Calculated properties

| compound | space group | method | r2SCAN gap with the coupling [eV] |
|---|---|---|---|
| orthorhombic BiClF₂ | Cmcm | r2SCAN+SOC | 3.19 |
| Cu2CrS4 | P-42m | r2SCAN+SOC | 0.38 |